First-principles data

Task: estimate the HSE06 result for a (110) slab of Fr$_{2}$TlAlF$_{6}$ (Fm-3m, no. 225) (12.9-Å-thick slab).
Answer: calculated minimum direct band gap 5.917 eV

Q: What does SevenNet-0 (machine-learned potential) give for a (001) slab of MgAgF$_{4}$ (P2$_{1}$/c, no. 14) (5.4-Å-thick slab)?
A: The γ$_{surf}$ is 0.35 J/m2.

Task: estimate the PET-OMAD-S (machine-learned potential) result for TaPd2 (Fmmm).
Answer: elastic stiffness coefficient c$_{11}$ 233.3 GPa, elastic stiffness coefficient c$_{12}$ 253.9 GPa, elastic stiffness coefficient c$_{13}$ 143.6 GPa, elastic stiffness coefficient c$_{33}$ 362.3 GPa and elastic stiffness coefficient c$_{44}$ 84.60 GPa

Q: What does PBEsol give for La12Y3Sc (P4/mmm)?
A: The DOS within ~0.4 eV of E$_{F}$ is 1.462 states/eV per atom.

Task: estimate the r²SCAN+SOC result for the $\mathrm{V_{Pd}}^{×}$ defect (next to 2 Al, 6 Au and 5 Pd) in Pd$_{6}$Au$_{5}$Al (Immm, no. 71) (24-atom cell, chemical potentials of the pure elements) (remark: doubtful: it includes the strain energy of another functional's geometry).
Answer: defect formation energy 1.21 eV

Task: estimate the r²SCAN+rVV10 result for the $\mathrm{Na_{Ca}}$ defect in scheelite-type CaMoO$_{4}$ (I4$_{1}$/a, no. 88) (sublattice concentration 1/8).
Answer: total magnetic moment per cell 0.994 μB and largest on-site spin moment 0.056 μB

Task: estimate the PBEsol result for the $\mathrm{Co_{Ir}}$ defect (site 2 of 2) in Ti$_{5}$Ir$_{3}$ (P4/mmm, no. 123) (sublattice concentration 1/12).
Answer: DOS within ~0.4 eV of E$_{F}$ 0.728 states/eV per atom, spin polarization near the Fermi level 3.18 %, total magnetic moment per cell 1.294 μB and largest on-site spin moment 1.085 μB

Task: estimate the r²SCAN result for Zr$_{6}$Ga$_{2}$P (P-62m, no. 189).
Answer: elastic stiffness coefficient c$_{33}$ 200.0 GPa, elastic stiffness coefficient c$_{44}$ 81.54 GPa, Poisson's ratio (Voigt–Reuss–Hill average) 0.257, longitudinal wave speed c$_{L}$ in a polycrystal 5.774 km s⁻¹, aggregate shear-wave velocity V$_{S}$ 3.301 km s⁻¹ and Debye temperature (elastic) 402.1 K

Task: estimate the rev-vdW-DF2 result for a (001) slab of PdAu$_{2}$Sn$_{2}$ (C2/c, no. 15) (9.8-Å-thick slab) (remark: doubtful: it includes the strain energy of another functional's geometry).
Answer: γ$_{surf}$ 0.89 J/m2

Task: estimate the HSE06 result for a (100) slab of Au$_{3}$Ag$_{4}$In$_{2}$ (C2/m, no. 12) (8.8-Å-thick slab).
Answer: calculated electronic band gap 0.00 eV

Task: estimate the SCAN+rVV10 result for a neutral V-on-Mg antisite (site 2 of 3) in CaMg6VO8 (P4/mmm) (32-atom cell).
Answer: calculated largest energy gap near the Fermi level 1.110 eV and calculated E$_{gap}$ (HOMO-LUMO) 1.110 eV

Q: What does PBEsol+DMFT give for the $\mathrm{Pt_{Co}}$ defect in Ti$_{3}$IrCo$_{2}$ (P4/mmm, no. 123) (sublattice concentration 1/8)?
A: The largest persistent d-electron local moment in the paramagnet is 0.497 μB and the largest instantaneous d-shell magnetic moment is 1.626 μB.

Task: estimate the r²SCAN result for a (010) slab of Au$_{2}$Al (Cmc2$_{1}$, no. 36) (4.4-Å-thick slab).
Answer: WF 4.61 eV

Q: What does LDA give for a (100) slab of Cs$_{2}$PbCl$_{2}$Br$_{2}$ (I4/mmm, no. 139) (11.2-Å-thick slab)?
A: The E$_{vac}$ − E$_{CBM}$ is 2.68 eV.

Task: estimate the r²SCAN result for a (11-20) slab of Sc$_{6}$BiO$_{12}$ (R-3, no. 148) (9.4-Å-thick slab).
Answer: WF 5.79 eV

Task: estimate the PBEsol+DMFT result for the $\mathrm{In_{Pd}}$ defect in BaLa$_{2}$PdO$_{5}$ (P4/mbm, no. 127) (sublattice concentration 1/4).
Answer: largest persistent d-electron local moment in the paramagnet 0.755 μB and largest instantaneous d-shell magnetic moment 0.971 μB